First-principles data

According to RPBE//rev-vdW-DF2, the reaction Pt(CH3)3Cp(g) + 23 O3(g) → Pt(s) + 8 CO2(g) + 23 O2(g) + 7 H2O(g) (remark: this method missed its lab check, putting depositions too far uphill) has an electronic reaction energy of -82.27 eV, a reaction free energy with each gas at 1 bar (200 °C) of -91.25 eV, a reaction free energy with each gas at 1 bar (300 °C) of -93.22 eV and a reaction free energy with each gas at 1 bar (400 °C) of -95.13 eV.
According to rev-vdW-DF2, the reaction Rh(EtCp)(CO)2(g) + 0.1786 CH3CH2OH(g) → Rh(s) + 5/7 cyclo[C(CHCH3)CHCHCHCH](g) + 2.179 CH2CO(g) (remark: this method missed its lab check, putting depositions too far uphill) has an electronic reaction energy of 2.79 eV, a reaction free energy with each gas at 1 bar (200 °C) of 1.21 eV, a reaction free energy with each gas at 1 bar (300 °C) of 0.93 eV and a reaction free energy with each gas at 1 bar (400 °C) of 0.65 eV.
At the optB88-vdW//rev-vdW-DF2 level, the reaction Co(acac)2(g) + 5/3 (CH3)2NNH2(g) → Co(s) + 5/3 CH3NCH2(g) + 5/3 HCN(g) + 4 CO(g) + 13/3 CH4(g) (acac: acetylacetonate) (remark: this method missed its lab check, putting depositions too far uphill) shows an electronic reaction energy of 4.18 eV, a reaction free energy with each gas at 1 bar (200 °C) of -3.34 eV, a reaction free energy with each gas at 1 bar (300 °C) of -4.72 eV and a reaction free energy with each gas at 1 bar (400 °C) of -6.10 eV.
According to RPBE//rev-vdW-DF2, the reaction 1/2 [Cu(iPr-amd)]2(g) + 1/2 N2O(g) → Cu(s) + CH3CH(CH3)NC(CH3)NC(CH3)CH3(g) + 1/2 N2(g) + 1/2 H2O(g) (iPr-amd: N,N'-diisopropylacetamidinate) (remark: this method missed its lab check, putting depositions too far uphill) has an electronic reaction energy of -1.16 eV, a reaction free energy with each gas at 1 bar (200 °C) of -2.19 eV, a reaction free energy with each gas at 1 bar (300 °C) of -2.39 eV and a reaction free energy with each gas at 1 bar (400 °C) of -2.58 eV.
At the optB88-vdW//rev-vdW-DF2 level, the reaction Zr(N(CH3)2)4(g) + 3/2 [AlI3]2(g) + 5/2 H2(g) → ZrAl3(s) + 4 CH3NCH2(g) + 9 HI(g) (remark: this method missed its lab check, putting depositions too far uphill) shows an electronic reaction energy of 15.11 eV, a reaction free energy with each gas at 1 bar (200 °C) of 8.72 eV, a reaction free energy with each gas at 1 bar (300 °C) of 7.59 eV and a reaction free energy with each gas at 1 bar (400 °C) of 6.47 eV.
At the RPBE//rev-vdW-DF2 level, the reaction Ni(CO)4(g) + 4 O3(g) → Ni(s) + 4 CO2(g) + 4 O2(g) (remark: this method missed its lab check, putting depositions too far uphill) shows an electronic reaction energy of -15.51 eV, a reaction free energy with each gas at 1 bar (200 °C) of -17.02 eV, a reaction free energy with each gas at 1 bar (300 °C) of -17.36 eV and a reaction free energy with each gas at 1 bar (400 °C) of -17.69 eV.
According to r2SCAN+rVV10//rev-vdW-DF2, the overall reaction MoI4(g) + 6 Si2Cl6(g) = MoSi2(s) + 6 SiCl4(g) + 4 SiCl3I(g) (remark: this method missed its lab check, putting depositions too far uphill) has an electronic reaction energy of -3.48 eV, a reaction free energy with each gas at 1 bar (200 °C) of -5.13 eV, a reaction free energy with each gas at 1 bar (300 °C) of -5.43 eV and a reaction free energy with each gas at 1 bar (400 °C) of -5.71 eV.
At the RPBE//rev-vdW-DF2 level, the reaction Ru(acac)3(g) + 2 CH3OH(g) → Ru(s) + Hacac(g) + 9/2 CH3CHO(g) + 3/2 CH2CO(g) (Hacac: acetylacetone (enol), acac: acetylacetonate) (remark: this method missed its lab check, putting depositions too far uphill) shows an electronic reaction energy of 1.66 eV, a reaction free energy with each gas at 1 bar (200 °C) of -2.32 eV, a reaction free energy with each gas at 1 bar (300 °C) of -3.04 eV and a reaction free energy with each gas at 1 bar (400 °C) of -3.75 eV.
At the optB88-vdW//rev-vdW-DF2 level, the reaction Hf(CH3O)(MeCp)2(CH3)(g) + 1/3 Si3H8(g) → HfSi(s) + 2 cyclo[C(CH2)CHCHCHCH](g) + HCHO(g) + 7/3 H2(g) + CH4(g) (remark: this method missed its lab check, putting depositions too far uphill) shows an electronic reaction energy of 5.07 eV, a reaction free energy with each gas at 1 bar (200 °C) of 1.41 eV, a reaction free energy with each gas at 1 bar (300 °C) of 0.75 eV and a reaction free energy with each gas at 1 bar (400 °C) of 0.10 eV.
According to optB88-vdW//rev-vdW-DF2, the reaction 6 AlH3(N(CH3)3)(g) + 2 WOF4(g) → W(s) + WO2F2(g) + 6 AlF(g) + 6 N(CH3)3(g) + 9 H2(g) (remark: this method missed its lab check, putting depositions too far uphill) has an electronic reaction energy of 4.30 eV, a reaction free energy with each gas at 1 bar (200 °C) of -5.25 eV, a reaction free energy with each gas at 1 bar (300 °C) of -7.10 eV and a reaction free energy with each gas at 1 bar (400 °C) of -8.95 eV.
According to optB88-vdW//rev-vdW-DF2, the reaction Sc(N(CH3)2)3(g) + SiH2Cl2(g) → ScSi(s) + 3 CH3NCH2(g) + 3/2 H2(g) + 2 HCl(g) (remark: this method missed its lab check, putting depositions too far uphill) has an electronic reaction energy of 4.43 eV, a reaction free energy with each gas at 1 bar (200 °C) of 1.06 eV, a reaction free energy with each gas at 1 bar (300 °C) of 0.47 eV and a reaction free energy with each gas at 1 bar (400 °C) of -0.13 eV.
According to r2SCAN+rVV10//rev-vdW-DF2, the reaction 2 Ni(PF3)4(g) + 3 Al(C2H5)3(g) → Ni2Al3(s) + 8 PF3(g) + 9 C2H4(g) + 9/2 H2(g) (remark: this method missed its lab check, putting depositions too far uphill) has an electronic reaction energy of 11.05 eV, a reaction free energy with each gas at 1 bar (200 °C) of -1.62 eV, a reaction free energy with each gas at 1 bar (300 °C) of -3.89 eV and a reaction free energy with each gas at 1 bar (400 °C) of -6.13 eV.
According to optB88-vdW//rev-vdW-DF2, the reaction Ti(N(CH3)2)2Cl2(g) + 4 SiH3N(CH3)2(g) → TiSi2(s) + 6 CH3NCH2(g) + 2 SiH3Cl(g) + 6 H2(g) (remark: this method missed its lab check, putting depositions too far uphill) has an electronic reaction energy of 8.98 eV, a reaction free energy with each gas at 1 bar (200 °C) of 2.25 eV, a reaction free energy with each gas at 1 bar (300 °C) of 1.10 eV and a reaction free energy with each gas at 1 bar (400 °C) of -0.07 eV.
At the r2SCAN+rVV10//rev-vdW-DF2 level, the reaction 3 MoO2Br2(g) + 4 N2H4(g) → Mo(s) + 2 MoOBr3(g) + 4 H2(g) + 4 N2(g) + 4 H2O(g) (remark: this method missed its lab check, putting depositions too far uphill) shows an electronic reaction energy of -0.38 eV, a reaction free energy with each gas at 1 bar (200 °C) of -6.22 eV, a reaction free energy with each gas at 1 bar (300 °C) of -7.19 eV and a reaction free energy with each gas at 1 bar (400 °C) of -8.17 eV.
At the rev-vdW-DF2 level, the reaction 3 HfCpCl3(g) + 5 NH3(g) → Hf3N4(s) + 3 CpH(g) + 3/2 H2(g) + 1/2 N2(g) + 9 HCl(g) (remark: this method missed its lab check, putting depositions too far uphill) shows an electronic reaction energy of 8.91 eV, a reaction free energy with each gas at 1 bar (200 °C) of 4.29 eV, a reaction free energy with each gas at 1 bar (300 °C) of 3.62 eV and a reaction free energy with each gas at 1 bar (400 °C) of 2.94 eV.
According to optB88-vdW//rev-vdW-DF2, the reaction Ti(CH3)Cl3(g) → 1/4 TiC(s) + 3/4 TiCl4(g) + 3/4 CH4(g) (remark: this method missed its lab check, putting depositions too far uphill) has an electronic reaction energy of -0.85 eV, a reaction free energy with each gas at 1 bar (200 °C) of -0.99 eV, a reaction free energy with each gas at 1 bar (300 °C) of -1.02 eV and a reaction free energy with each gas at 1 bar (400 °C) of -1.05 eV.
At the optB88-vdW//rev-vdW-DF2 level, the reaction 21/2 ScSi(s) + Sc(Me-amd)Cp2(g) → 19/2 ScH2(s) + 2 ScN(s) + 21/2 SiC(s) + 7/2 C(s) (Me-amd: N,N'-dimethylacetamidinate) (remark: this method missed its lab check, putting depositions too far uphill) shows an electronic reaction energy of -15.09 eV, a reaction free energy with each gas at 1 bar (200 °C) of -14.22 eV, a reaction free energy with each gas at 1 bar (300 °C) of -13.64 eV and a reaction free energy with each gas at 1 bar (400 °C) of -13.07 eV.
According to RPBE//rev-vdW-DF2, the deposition of ZrSi2(s) from ZrF4(g) and 4/3 Si3H8(g), releasing 2 SiF2(g) and 16/3 H2(g) (remark: this method missed its lab check, putting depositions too far uphill) has an electronic reaction energy of 2.53 eV, a reaction free energy with each gas at 1 bar (200 °C) of -0.31 eV, a reaction free energy with each gas at 1 bar (300 °C) of -0.84 eV and a reaction free energy with each gas at 1 bar (400 °C) of -1.38 eV.
According to r2SCAN+rVV10//rev-vdW-DF2, the reaction 1/2 ZrSi2(s) + SiH2Cl2(g) → 2 Si(s) + 1/2 ZrCl4(g) + H2(g) (remark: this method missed its lab check, putting depositions too far uphill) has an electronic reaction energy of -0.39 eV, a reaction free energy with each gas at 1 bar (200 °C) of -0.64 eV, a reaction free energy with each gas at 1 bar (300 °C) of -0.68 eV and a reaction free energy with each gas at 1 bar (400 °C) of -0.73 eV.
At the RPBE//rev-vdW-DF2 level, the reaction NiCp(NO)(g) + 2 AlI3(g) + 4 H2(g) → NiAl(s) + AlCp(g) + 1/2 N2(g) + H2O(g) + 6 HI(g) (remark: this method missed its lab check, putting depositions too far uphill) shows an electronic reaction energy of 2.52 eV, a reaction free energy with each gas at 1 bar (200 °C) of 1.36 eV, a reaction free energy with each gas at 1 bar (300 °C) of 1.12 eV and a reaction free energy with each gas at 1 bar (400 °C) of 0.89 eV.
At the r2SCAN+rVV10//rev-vdW-DF2 level, the overall reaction HfF4(g) + 4 SiH2Cl2(g) = HfSi2(s) + 2 SiF2(g) + 8 HCl(g) (remark: this method missed its lab check, putting depositions too far uphill) shows an electronic reaction energy of 9.42 eV, a reaction free energy with each gas at 1 bar (200 °C) of 6.18 eV, a reaction free energy with each gas at 1 bar (300 °C) of 5.55 eV and a reaction free energy with each gas at 1 bar (400 °C) of 4.92 eV.
According to RPBE//rev-vdW-DF2, the reaction 1/2 [Cu(Me-amd)]2(g) + 2 [AlH(CH3)2]2(g) → CuAl(s) + Al(Me-amd)(CH3)2(g) + 2 Al(CH3)3(g) + 2 H2(g) (Me-amd: N,N'-dimethylacetamidinate) (remark: this method missed its lab check, putting depositions too far uphill) has an electronic reaction energy of -1.13 eV, a reaction free energy with each gas at 1 bar (200 °C) of -3.01 eV, a reaction free energy with each gas at 1 bar (300 °C) of -3.37 eV and a reaction free energy with each gas at 1 bar (400 °C) of -3.73 eV.